First-principles data

PBE run on K2TaNbO6 in R3m, +1.5% biaxial strain in the (0001) plane finished: strain component in the direction normal to (0001) = -0.671 %
PBEsol run on Zn2SSe in P3m1, -1.5% biaxial strain in the (0001) plane finished: strain component in the direction normal to (0001) = 0.973 %
PBE run on CoNi2Si6 in P-3m1, +0.5% biaxial strain in the (0001) plane finished: strain component in the direction normal to (0001) = -0.237 %
PBEsol run on Ti4HfCN4 in #160, -0.75% biaxial strain in the (0001) plane finished: strain component in the direction normal to (0001) = 0.539 %
PBE run on CrTiNbN3 in P3m1, -2% biaxial strain in the (0001) plane finished: strain component in the direction normal to (0001) = 1.881 %
PBEsol run on ordered In0.5Ga0.5P0.5Sb0.5 in #160, -1.5% biaxial strain in the (0001) plane finished: strain component in the direction normal to (0001) = 0.968 %
PBE run on CoZnOTe in #160, +1% biaxial strain in the (0001) plane finished: strain component in the direction normal to (0001) = -1.005 %
PBEsol run on TaNbC2 in P-6, -1.2% biaxial strain in the (0001) plane finished: strain component in the direction normal to (0001) = 0.926 %
r2SCAN run on VNbCN in #156, -1.5% biaxial strain in the (0001) plane finished: strain component in the direction normal to (0001) = 0.720 %
PBEsol run on ordered LiTa0.5Nb0.5O3 in #146, -0.5% biaxial strain in the (0001) plane finished: strain component in the direction normal to (0001) = 0.172 %
r2SCAN run on Hf3CN2 in P6322, +1.6% biaxial strain in the (0001) plane finished: strain component in the direction normal to (0001) = -0.479 %
PBEsol run on Ba2OS in #166, -1% biaxial strain in the (0001) plane finished: strain component in the direction normal to (0001) = 0.877 %
PBEsol run on intermetallic LuRe6Sn6 in #191, +2.4% biaxial strain in the (0001) plane finished: strain component in the direction normal to (0001) = -1.908 %
PBEsol run on LaY3O6 in R3, -1.2% biaxial strain in the (0001) plane finished: strain component in the direction normal to (0001) = 1.399 %
r2SCAN run on hafnium molybdenum nitride (Hf2MoN3) in #164, +1.2% biaxial strain in the (0001) plane finished: strain component in the direction normal to (0001) = -1.435 %
PBE run on In3GaO6 in R3, +1% biaxial strain in the (0001) plane finished: strain component in the direction normal to (0001) = -0.901 %